Computed values

Task: estimate the PET-OMat result for MgVO2 in R-3m, #166 (temperature: 1600).
Answer: difference between the largest and the smallest expansion along the cell's axes, from 300 K to 1600 K, in dynamics under a universal potential 4.3 10⁻⁶/K

Task: estimate the PET-MAD result for LiSi3N4 in Cmc2_1, #36 (temperature: 1600).
Answer: difference between the largest and the smallest expansion along the cell's axes, from 300 K to 1600 K, in dynamics under a universal potential 7.7 10⁻⁶/K